Calculated properties

At the DFT (PBEsol) level, cubic NiAl in Pm-3m, #221 (under uniaxial tension along [100], all other stress components relaxed) (remark: past the first instability in r2SCAN) shows a true axial stress σ<sub>t</sub> under 40% tensile strain of 32.1 GPa, a true axial stress σ<sub>t</sub> under 42.5% tensile strain of 34.6 GPa, a true axial stress σ<sub>t</sub> under 45% tensile strain of 36.8 GPa, a true axial stress σ<sub>t</sub> under 47.5% tensile strain of 38.7 GPa, a true axial stress σ<sub>t</sub> under 50% tensile strain of 40.2 GPa and a true axial stress σ<sub>t</sub> under 52.5% tensile strain of 41.3 GPa.

At the DFT (r2SCAN) level, an In atom (bonded to 5 O; to 6 O without the defect; 2.33 Å from the defect) at an O vacancy holding one H (charge +1; as H on metal; the missing O was bonded to 1 In, 1 Ga and 2 Zn; nearest metals Ga at 1.9 Å, In at 2.3 Å, Zn at 2.6 Å, Zn at 3.1 Å and In at 3.6 Å) in amorphous InGaZnO<sub>4</sub> (remark: such values missed their lab check, which had only other elements; a learned potential made the glass; includes a lasting rearrangement of the glass) shows an indium-115 quadrupolar coupling C_Q of -257 MHz and an electric-field-gradient (EFG) asymmetry η of 0.72.

At the DFT (r2SCAN) level, a freestanding 1.24-nm-thick (111)-oriented thin film of cubic Cu in Fm-3m, #225 (6-atomic-layer slab, ordered N adsorption on the top side at a coverage of 9 × 10¹⁴ atoms/cm²) (remark: the adsorbed layer is unstable against desorbing as molecules) shows a geometry-optimised interlayer separation (layers 1 and 2 from the top) of 2.115 Å, a geometry-optimised interlayer separation (layers 2 and 3 from the top) of 2.065 Å and a geometry-optimised interlayer separation (layers 3 and 4 from the top) of 2.077 Å.

At the LAK on r2SCAN geometries level, SnO<sub>2</sub> (tetragonal, P42/mnm) with 2.08% Mo occupancy of the Sn site (5.7×10²⁰ cm⁻³) (neutral dopants in a periodic supercell, undoped r2SCAN lattice parameters, without SOC) (remark: not checked against measurements) shows a calculated mean energy of the lowest majority-spin impurity band in the gap (above the valence band edge) of 1.25 eV, a calculated bottom of the lowest majority-spin impurity band in the gap (above the valence band edge) of 1.25 eV, a calculated top of the lowest majority-spin impurity band in the gap (above the valence band edge) of 1.26 eV, an occupancy f of the lowest majority-spin impurity band (IB) in the gap of 100 %, a share on Mo of the lowest majority-spin impurity band in the gap of 76 % and a share on Mo's neighbors of the lowest majority-spin impurity band in the gap of 9 %.

According to r2SCAN+rVV10, the etch step (*Si)2SiBr2 + H(g) → (*Si)SiHBr2 + *Si• (H• breaking the Si-Si back bond; once the site has reacted with 1 Br2) on Si(100)-(2×1), with one Br on each dimer atom (1.18 nm² cell) (remark: not checked against measurements; includes the strain of a crowded layer; one ligand starts as a bridge to another atom; other bonds change too) has a reaction energy referenced to the separated reactants of -1.86 eV.

At the r2SCAN+rVV10 level, aniline adsorbed on non-crystalline Al<sub>2</sub>O<sub>3</sub> with 7.2 surface OH groups per square nanometer (1.11 nm² supercell) (remark: one patch of a glass that a learned potential made; the slab has a lower form) shows a difference in cell dipole moment, after minus before adsorption (positive if its positive end points outward) of 0.41 e Å, a ZPE correction to the adsorption energy of 0.09 eV and a harmonic adsorption entropy at 250 °C and 1 bar of -189 J/(mol K).

According to DFT (LDA), wurtzite GaN with 8.33% Lu on the cation sublattice ((0001) film, equibiaxial strain -2%, one SQS realization, cell contents Ga<sub>44</sub>Lu<sub>4</sub>N<sub>48</sub>) (remark: the same calculation in HSE06 missed its lab check) has a calculated energy band gap (counting any defect levels) of 2.26 eV.

At the rev-vdW-DF2 level, Hf(CH<sub>3</sub>)<sub>2</sub> on Si-terminated HfSi(210) (b < c < a setting) (remark: this method missed its lab check) shows a formation energy w.r.t. Hf(s) + CH<sub>4</sub>(g) + H<sub>2</sub>(g) of 0.41 eV.

According to DFT (r2SCAN), wurtzite GaN with 50% Sc on the cation sublattice (no applied stress, one SQS realization with cell contents Ga<sub>24</sub>Sc<sub>24</sub>N<sub>48</sub>) (remark: not checked against measurements) has a v<sub>L</sub> along c at constant D of 6.62 km/s.

According to DFT (r2SCAN), a Zn atom (bonded to 5 O at 2.00 to 2.12 Å) in amorphous In-Ga-Zn oxide (In:Ga:Zn = 1:1:4) (defect-free, quenched sample 1) (remark: such values missed their lab check; a learned potential made the glass) has a ⁶⁷Zn quadrupole coupling C_Q (eQV_zz/h) of 14.5 MHz and an electric-field-gradient (EFG) asymmetry η of 0.66.

At the r2SCAN-D4//ωB97X-D3(BJ) level, the electron-induced loss of a singly charged bromine cation from gas-phase IrBr(CO)<sub>2</sub> leaving neutral Ir(CO)<sub>2</sub> and 2 free electrons (remark: not checked against measurements; includes a large, rough spin-orbit shift) shows an E<sub>th</sub> (thermochemical, 0 K) of 15.48 eV.

At the DFT (PBEsol) level, asymmetric Σ3 (552)/(112) tilt boundary about [1-10] in face-centred cubic aluminum (remark: not checked against measurements) shows a work of separation of 2.04 J/m².

At the r2SCAN+rVV10 level, one antimony atom on an unsupported, defect-free hexagonal bilayer of SiO<sub>2</sub> (remark: not checked against measurements; the top is a crossing of two electronic states; assumes that the spin changes freely) shows an out-of-plane migration barrier through the layer from the landing site of 2.70 eV.

At the r2SCAN with HSE06 band edges level, Ti in an interstitial position (Ti<sub>i</sub>) in orthorhombic HfZrO<sub>4</sub> in Cmmm, #65 (remark: a lower state may be missing; the carriers may be the host's own; a charge may not be stable) shows a lowest charge state that is stable of -2 e.

According to B2GP-PLYP-D3(BJ)//ωB97X-D3(BJ), the reaction SbHCl(g) → SbCl(g) + H(g) (remark: not checked against measurements) has a bond dissociation energy at 0 K of 2.43 eV.

According to DFT (r2SCAN), cubic W in Im-3m, #229 (under uniaxial tension along [100], all other stress components relaxed) has a volume strain ε<sub>V</sub> in tension at ε = 1% of 0.5 %, a volume strain ε<sub>V</sub> in tension at ε = 2.5% of 1.2 %, a volume strain ε<sub>V</sub> in tension at ε = 5% of 2.3 %, a volume strain ε<sub>V</sub> in tension at ε = 7.5% of 3.2 %, a volume strain ε<sub>V</sub> in tension at ε = 10% of 4.1 % and a volume strain ε<sub>V</sub> in tension at ε = 12.5% of 4.6 %.

At the ωB97M-V//r2SCAN+rVV10 level, the ligand transfer F* + SOCl2 → Cl* + SOFCl, which hands Cl to a top Zn atom (originally bonded to 4 F and 1 O) on fluorinated w-ZnO(10-10) (11.9 F/nm²) (1.34 nm² surface cell) (remark: not checked against measurements; the surface is metastable, as it has a lower form) shows an initial-state adsorption energy E<sub>ads</sub> (negative values indicate binding) of -0.56 eV, an E(adsorbed products) − E(separated reactants) of -0.47 eV and an energy change of reaction at infinite separation of reactants and products, using the lowest-energy form of the surface found of -0.73 eV.

According to DFT (r2SCAN), a free-standing 0.75 nm diameter [111] nanowire of Nb in Im-3m (7 atoms per repeat) (remark: magnetic here, unlike the bulk, perhaps spuriously) has an electronic density of states at the Fermi energy, N(E<sub>F</sub>) of 0.865 states/(eV atom).

According to r2SCAN+rVV10, MoO2Cl2 adsorbed on a full inhibitor layer of CF3COOH (bound by CF3COOH → C2O2F3* + ½ H2; 5.6 per nm²), less one molecule per cell, on clean (100)-oriented TiN surface (1.78 nm² supercell) (remark: not checked against measurements) has a molecular E<sub>ads</sub>, negative for exothermic adsorption of -2.10 eV.

At the r2SCAN+rVV10//rev-vdW-DF2 level, surface-bound cyclo-CH(SiH<sub>3</sub>)CHCHCHCH on Si-terminated, (210)-oriented TiSi (unit cell with b < c < a) (remark: the same calculation in rev-vdW-DF2 missed its lab check) shows an adsorption energy (negative values indicate binding) of -1.77 eV and an energy of formation from SiH<sub>4</sub>(g), CH<sub>4</sub>(g) and H<sub>2</sub>(g) of 4.99 eV.

At the CCSD(T)//ωB97X-D3(BJ) level, the gas-phase dissociative electron attachment e⁻ + SnH2Et2 → SnH2Et⁻ + C2H5 (remark: not checked against measurements) shows an E<sub>th</sub> (thermochemical, 0 K) of 1.00 eV.

According to PBEsol ΔSCF on r2SCAN+rVV10 geometries, a surface Ru atom (bonded to 6 Al and 4 Ru, and to Al of the adsorbate; level with the adsorbate-free surface's top heavy atom) beside reacted AlMe2(OiPr) (split into C4H10AlO (on Al and Ru) and CH3 (on Ru)) on RuAl(110) (clean surface) (areal coverage of 1.00 per square nanometer) (remark: its lab check passed, but had no case like this; its calibration, in a metal, may not carry over; other products may be lower) has a Ru 3d5/2 binding energy (referenced to the Fermi level, calibrated to one measured line) of 278.56 eV.

According to rev-vdW-DF2 with HSE06 band edges, substitutional Ce on the Zr site (CeZr) in t-ZrO<sub>2</sub> (each chemical potential set to the energy per atom of the pure element) (remark: not checked against measurements) has a formation energy (E<sub>F</sub> = E<sub>g</sub>/2) of 0.49 eV and a most stable charge state with the Fermi level at midgap of 0.00 e.

According to ωB97M-V/SMD//B3LYP-D4, the aqueous oxidation of the Si-Ge bond of SiF3-GeH3 (a cluster model of SiGe) by HO2⁻ (3 further explicit waters, etchant at 1 mol/L, multistep oxidation) (remark: this method missed its lab check; ωB97M-V's barriers for Ge and SiGe are far above those from measured etch rates) has a gas-phase electronic contribution to the activation free energy at 25 °C of 29.0 kJ mol⁻¹, an implicit-solvent correction to the activation free energy at 25 °C of 19.6 kJ mol⁻¹, a zero-point correction to the Gibbs free energy barrier at 25 °C of -5.7 kJ mol⁻¹, a thermal enthalpy part of the Gibbs energy barrier at 25 °C of -0.1 kJ mol⁻¹ and an entropy correction (-TΔS) to the Gibbs activation energy at 25 °C of 0.6 kJ mol⁻¹.